PBEsol (partly with r²SCAN force constants) + T-matrix predicts that Ir(C) in 3C-silicon carbide (in the q = +1 charge state) (remark: not checked against measurements; the defect's scattering is probably a little low; a charged defect's resonance can depend on the cell's size; from a small supercell, whose images affect the defect strongly) has a lowest-lying phonon scattering resonance frequency, phase-shift derived, sharp or broad of 2.6 THz.